Computed values

At the PW6B95-D3(BJ)//ωB97X-D3(BJ) level, the gas-phase ligand exchange CpMo(CO)2(allyl) + SiH2Cl2 → CpMo(CO)2H + SiHCl2CH2CHCH2 (remark: not checked against measurements; the saddle lies below the separated products; part of the path wasn't followed, so the barrier may be higher) shows an enthalpic barrier at 298 K from infinitely separated reactants along the singlet reaction path of 129.5 kJ mol⁻¹.
According to HSE06, Ga substituting for As near the pseudomorphic In0.5Ga0.5As/InP(001) interface (3.8 Å from interface 1 on the In0.5Ga0.5As side, at a site with 2 Ga and 2 In nearest neighbours) (remark: one site in one model) has a net spin magnetic moment in charge state -1 of 1 μB, a shortest bond length of the Ga atom, to Ga, charge state -1 of 2.409 Å, an IAO atomic charge of Ga for the defect in charge state -1 of -0.33 e and a largest Hirshfeld atomic magnetic moment, on Ga, in charge state -1 of 0.23 μB.
According to TASK, interstitial H near the interface of amorphous La2O3 on amorphous SiO2 (4.0 Å into the amorphous La2O3 from interface 1, bonded to 1 La + 1 O at charge +1, bonded to 3 La at charge -1) (remark: one site in one model; a metastable level in HSE06; the H stays a proton, with its electrons on the stack's own atoms; a charge may be bound only by the small cell; the same calculation in HSE06 missed its lab check) has a (+1/0) charge transition level above the VBM of amorphous La2O3 of 3.83 eV.
According to GGA-PBEsol, a single Fe adatom at a B step (with a triangular microfacet) of Cu(111) (remark: the same calculation in r2SCAN+rVV10 missed its lab check on barriers) has a migration barrier on the upper terrace, by hopping of 0.041 eV, a diffusion barrier for hopping along the lower step edge of 0.406 eV, a step-descent barrier by hopping, from the upper step edge of 0.720 eV, an Ehrlich–Schwöbel barrier via hopping (saddle-point energy at the step minus that on the terrace) of 0.678 eV, an exchange barrier for interlayer transport down the step, measured from the upper-edge site of 0.091 eV and an Ehrlich–Schwöbel barrier via atomic exchange (saddle-point energy at the step minus that on the terrace) of 0.049 eV.
At the rev-vdW-DF2//r2SCAN+rVV10 level, the etch step (*N)2(*NH)Si(NH2) + HF(g) + NH3(g) → (*N)(*NH)SiF(NH2) + *NH + NH3(g) (HF breaking the Si-N back bond (to *N), with NH3 as the proton's relay) on amorphous Si3N4 substrate covered with NH2 at 4.3 per nm² and NH at 4.3 per nm² (Si center with Si-N distances of 1.71, 1.71, 1.81 and 1.85 Å before reaction, 1.81 Å bond cleaved, 1.16 nm² simulation cell) (remark: r2SCAN+rVV10 missed its lab check on barriers; a lower path may exist; its edge-sharing tetrahedra may be unusually reactive; one patch of a glass that a learned potential made; one site of one small amorphous model; the surface is metastable, as it has a lower form) shows an energy of the transition state with respect to the infinitely separated reactants of 0.46 eV and a ΔE‡_rev (adsorbed products → TS) of 0.72 eV.
At the DD-PBE0 on HSE06 geometries level, a pair made of a vacancy on the indium sublattice and a tungsten atom occupying an indium lattice site in bixbyite indium sesquioxide (charge +1, spin 1/2, on the In site with 6 O at a mean 2.18 Å and the In site with 6 O at a mean 2.19 Å, about C1 symmetry, nucleus: O with 4 In at 2.16 to 2.22 Å, 2.66 Å from the atom with the most spin) (remark: this charge is never the stable one) shows a ¹⁷O A_iso of -6.58 MHz, an electron–nuclear dipolar coupling constant T for ¹⁷O (A∥ = A_iso + 2T) of -10.7 MHz and an atomic spin population (Voronoi partitioning) of 0.058 electrons.
At the TASK level, C on Al's site near the interface of amorphous Al2O3 on amorphous InGaZnO4 (0.1 Å into the amorphous Al2O3 from interface 2, at a site bonded to 4 O) (remark: one site in one model; shallow levels aren't counted; includes a wider rearrangement of the stack) shows an equilibrium charge state over the entire bandgap of amorphous InGaZnO4 of 1 e.
According to r²SCAN, the recoil ejection of F from the surface of α-cristobalite SiO2(101) with 4.9 ≡Si–OH per nm² and 4.9 added HF per nm² (kick along the outward normal to the F atom, which has no covalent bonds to the surface and lies 1.97 Å below the highest atom, 1.63 nm² cell at 0 K) (remark: not checked against measurements; it's an ion on the surface but leaves neutral, so this includes moving an electron) has a ΔE for removal of neutral F to infinity (all atoms frozen) of 6.97 eV.
At the transition-state theory on HSE06//r2SCAN+rVV10 with r2SCAN+rVV10's prefactor level, one Zn adatom on H/Ge(100)-(2×1) with H–Ge–Ge–H dimers (remark: the same calculation in r2SCAN+rVV10 missed its lab check on barriers; only a scale, as the barrier is under 3 kT) shows a site-to-site jump frequency per path along the easiest direction at 25 °C of 8.9e+11 s⁻¹, a site-to-site jump frequency per path along the easiest direction at 100 °C of 1.1e+12 s⁻¹, a site-to-site jump frequency per path along the easiest direction at 250 °C of 1.4e+12 s⁻¹ and a site-to-site jump frequency per path along the easiest direction at 400 °C of 1.6e+12 s⁻¹.
At the HSE06 level, a gallium atom occupying a beryllium lattice site in bromellite (beryllia) (net charge -1 e) shows a Ga–O distance to the 3 nearest O neighbors of 1.98 Å, a stretching force constant between gallium and each of its 3 nearest oxygen atoms of 8.1 eV/Å², a separation between gallium and its 4th closest neighboring oxygen atom of 2.33 Å and a Ga–O stretching force constant for the 4th nearest O atom of 2.8 eV/Å².
According to r²SCAN, an excess La atom in non-crystalline TiN (inserted into the largest voids, then relaxed, average over sites) (remark: not checked against measurements; a learned potential made the glass; an estimate, as the glass settled further at some sites) has a solution energy with respect to elemental bulk La of 0.73 eV.
At the HSE06 on r2SCAN geometries level, a Ga atom (neighbours O at 1.83, 1.87, 1.90 and 1.99 Å; nearest metal Ga at 2.92 Å; 2.13 Å from the defect) at an O vacancy (charge +1; the missing O was bonded to 3 Ga; nearest metals Ga at 1.9 Å, Ga at 2.1 Å, Ga at 2.9 Å, Ga at 3.0 Å and Zn at 3.5 Å) in non-crystalline Ga-Zn oxide of metal composition Ga:Zn = 5:1 (remark: not checked against measurements; a learned potential made the glass; this method's Ga and In couplings were 30 to 70% too small in two measured radicals; the isotropic part lacks core polarization; this form is never the stable one in HSE06) shows an isotropic hyperfine parameter for ⁶⁹Ga of 248 MHz, a ⁶⁹Ga hyperfine tensor eigenvalue closest to zero of 229 MHz, a ⁶⁹Ga hyperfine coupling A_yy (intermediate-magnitude principal value) of 231 MHz and a ⁶⁹Ga hyperfine principal value (largest in magnitude) of 283 MHz.